Computed values

| Formula | Space group | Method | Result |
|---|---|---|---|
| Ca2CuTaO6 | P21/m | r2SCAN | mean Bader basin volume (Ca) 11.5 Å³; mean Bader basin volume (Cu) 8.9 Å³; mean Bader basin volume (Ta) 8.8 Å³; mean Bader basin volume (O) 13.0 Å³ |
| Sr2Pd6As5 | I4/mmm | r2SCAN | mean Bader basin volume (Sr) 17.9 Å³; mean Bader basin volume (Pd) 18.9 Å³; mean Bader basin volume (As) 19.9 Å³ |
| Ba3Cu2Zn2Sb4 | P-3m1 | r2SCAN+rVV10 | mean Bader basin volume (Ba) 28.1 Å³; mean Bader basin volume (Cu) 20.4 Å³; mean Bader basin volume (Zn) 18.8 Å³; mean Bader basin volume (Sb) 38.1 Å³ |
| MnPtSi | P-6m2 | r2SCAN | mean Bader basin volume (Mn) 10.6 Å³; mean Bader basin volume (Pt) 20.9 Å³; mean Bader basin volume (Si) 12.2 Å³ |
| WPd12Ga3 | P4/mmm | r2SCAN | mean Bader basin volume (W) 13.6 Å³; mean Bader basin volume (Pd) 15.5 Å³; mean Bader basin volume (Ga) 12.2 Å³ |
| Hf4BSe5 | C2/m | r2SCAN | mean Bader basin volume (Hf) 13.3 Å³; mean Bader basin volume (B) 18.2 Å³; mean Bader basin volume (Se) 28.6 Å³ |
| Mg2Ir2P | P4/mbm | r2SCAN | mean Bader basin volume (Mg) 5.8 Å³; mean Bader basin volume (Ir) 25.6 Å³; mean Bader basin volume (P) 17.2 Å³ |
| Yb2MgS4 | Fd-3m | r2SCAN | mean Bader basin volume (Yb) 14.3 Å³; mean Bader basin volume (Mg) 6.7 Å³; mean Bader basin volume (S) 32.9 Å³ |
| MgSO4 | Cmcm | r2SCAN | mean Bader basin volume (Mg) 4.8 Å³; mean Bader basin volume (S) 3.4 Å³; mean Bader basin volume (O) 14.5 Å³ |
| Ba2AlSn2 | Ibam | r2SCAN | mean Bader basin volume (Ba) 32.7 Å³; mean Bader basin volume (Al) 15.9 Å³; mean Bader basin volume (Sn) 53.1 Å³ |
| CaYPt | Pnma | r2SCAN | mean Bader basin volume (Ca) 15.6 Å³; mean Bader basin volume (Y) 18.4 Å³; mean Bader basin volume (Pt) 44.2 Å³ |
| BaNi5Sn2 | Immm | r2SCAN | mean Bader basin volume (Ba) 23.4 Å³; mean Bader basin volume (Ni) 14.6 Å³; mean Bader basin volume (Sn) 21.5 Å³ |